Crystal & System & Method & Remark & Transition level above valence band of SnO (+1/0) [eV] \\
\hline
oxygen vacancy near the interface between amorphous Al$_{2}$O$_{3}$ and SnO(001) & d = 2.8 Å from interface 2 into SnO, NN: 4 Sn & r2SCAN+rVV10 & one site in one model; one charge is only metastable; the same calculation in HSE06 missed its lab check & -0.19 \\